Computed values

At the HISS level, the N_O defect in ordered Hf0.5Zr0.5O2 (No. 7) (O site, 1 Hf + 2 Zr neighbours at a mean 2.11 Å, net moment 0 μB at charge +3 and 1 μB at charge +2, metastable form at charge +2) (remark: it has rearranged away from the named sites; a lower electronic state was found; the carrier changes its orbital on the way; one vibration describes it poorly; from an extrapolated curve; such barriers missed their lab check, and real ones can be far lower) shows a classical capture barrier from the configuration-coordinate curves (electron capture at charge +3) of 0.01 eV.
At the LAK on r2SCAN geometries level, 3C-SiC:S (F-43m, [S] = 1.5×10²¹ cm⁻³, 3.12% of C sites) (periodic dopants in the neutral charge state, lattice vectors of the r2SCAN-relaxed undoped host, spin-orbit effects omitted) (remark: not checked against measurements) shows a Fermi level above the conduction band edge (undoped host with as many electrons in rigid bands) of 0.940 eV and a density of states at the Fermi level (undoped host with as many electrons in rigid bands) of 5.6e+21 per eV per cm³.